Computed values

Q: What does hybrid DFT (HSE06) give for a zirconium–hydrogen defect pair (Zr(Hf)–H(i)) in monoclinic HfO2 (No. 14) (charge 0, spin 1/2, about C1 symmetry, nucleus: Hf with 7 O at 2.06 to 2.25 Å, 3.23 Å from the atom with the most spin) (remark: this charge is never the stable one)?
A: The net spin on the atom (in its Voronoi cell) is 0.087 electrons, the net p spin on the atom (in its PAW sphere) is 0.001 electrons and the net d spin on the atom (in its PAW sphere) is 0.070 electrons.

Q: What does r²SCAN on HSE06 geometries give for a silicon–vacancy defect pair (Si(Y)–Va(Y)) in cubic Y2O3 (No. 206) (charge -1, spin 1/2, on the Y site with 6 O at a mean 2.28 Å and the Y site with 6 O at a mean 2.28 Å, about C1 symmetry, nucleus: Y with 6 O at 2.20 to 2.55 Å, 2.21 Å from the atom with the most spin) (remark: this charge is never the stable one)?
A: The net spin on the atom (in its Voronoi cell) is -0.008 electrons.

Task: estimate the r²SCAN on HSE06 geometries result for a fluorine–phosphorus defect pair (F(O)–P(Si)) in HfSiO4 (No. 141) (charge +1, spin 1/2, about Cs symmetry, nucleus: Hf with 7 O at 2.09 to 2.26 Å and 1 F at 2.22 Å, 3.52 Å from the atom with the most spin) (remark: this charge is never the stable one).
Answer: net spin on the atom (in its Voronoi cell) 0.012 electrons

Q: What does PBEsol on HSE06 geometries give for a vacancy of Ge next to interstitial F in diamond-cubic Ge (Fd-3m) (at the measured lattice, charge 0, spin 1/2, about Cs symmetry, nucleus: Ge with 4 Ge at 2.44 to 2.46 Å, 4.03 Å from the atom with the most spin, mean of 2 alike) (remark: sensitive to the k-mesh)?
A: The net spin on the atom (in its Voronoi cell) is 0.032 electrons.

Task: estimate the PBEsol on HSE06 geometries result for copper in an interstitial position in diamond cubic Si (charge 0, spin 1/2, about Td symmetry, nucleus: Si with 4 Si at 2.36 to 2.39 Å and 1 Cu at 2.42 Å, 2.42 Å from the atom with the most spin, mean of 4 alike) (remark: probably depends on the cell's size).
Answer: net spin on the atom (in its Voronoi cell) 0.017 electrons

Q: What does r²SCAN on HSE06 geometries give for a gallium–yttrium defect pair (Ga(Al)–Y(Al)) in corundum (Al2O3) (charge -1, spin 1/2, about C1 symmetry, nucleus: Y with 6 O at 2.03 to 2.34 Å, part of the defect, 2.75 Å from the atom with the most spin) (remark: this charge is never the stable one)?
A: The net spin on the atom (in its Voronoi cell) is 0.070 electrons.

Task: estimate the r²SCAN on HSE06 geometries result for a silicon–hydrogen defect pair (Si(In)–H(i)) in cubic InP (No. 216) (charge +1, spin 1/2, about C3v symmetry, nucleus: Si with 1 H at 1.75 Å and 3 P at 2.27 Å, part of the defect, 3.33 Å from the atom with the most spin) (remark: this charge is never the stable one).
Answer: net spin on the atom (in its Voronoi cell) 0.248 electrons

Task: estimate the r²SCAN on HSE06 geometries result for titanium-site iridium in rutile (TiO2) (charge +2, spin 3/2, about D2h symmetry, nucleus: Ti with 6 O at 1.86 to 2.06 Å, 3.06 Å from the atom with the most spin, mean of 2 alike).
Answer: net spin on the atom (in its Voronoi cell) 0.004 electrons